Simulation summary

## Co4Pt2Al3Ga3 (Pmmm), 2 + 2 superlattice
DFT-PBEsol results
density of states within about 0.4 eV of the Fermi level: 0.417 states/eV per atom

## TaNbCo4 (F-43m), 1 + 1 superlattice
SevenNet-0 (machine-learned potential) results
elastic Debye temperature: 320.7 K